Calculated properties

LiAgHgSiSe3Te in P1 by r²SCAN+rVV10 (remark: doubtful: it includes the strain energy of another functional's geometry) -> E_mix (ref. Ag2HgSiSe3Te and Li2HgSiSe3Te, both Cm) -1.517 meV/atom